First-principles data

When the Ti-Au compound TiAu3 [Pmmn, no. 59] is calculated with r²SCAN+rVV10, the R at 589 nm is 46.09 %, the refractive index at 589 nm is 3.163, the k at 589 nm is 2.478, the refractive index at 193 nm is 1.122 and the k at 193 nm is 2.036.
When KRuBi2O6 (potassium ruthenium bismuth oxide) [R3, no. 146] (-3.6% equibiaxial strain in (0001)) is calculated with r²SCAN (remark: doubtful), the R at 589 nm is 23.94 %, the refractive index at 589 nm is 2.514, the k at 589 nm is 0.934, the refractive index at 193 nm is 1.962 and the k at 193 nm is 1.608.
When In3GaAs3Sb [P4/mmm, no. 123] is calculated with r²SCAN+rVV10, the R at 589 nm is 62.90 %, the refractive index at 589 nm is 4.602, the k at 589 nm is 4.270, the refractive index at 193 nm is 1.160 and the k at 193 nm is 1.877.
When Pb3SnSe4 (lead tin selenide) [I4/mmm, no. 139] is calculated with LDA, the R at 589 nm is 61.62 %, the refractive index at 589 nm is 5.897, the k at 589 nm is 3.727, the refractive index at 193 nm is 1.029 and the k at 193 nm is 1.436.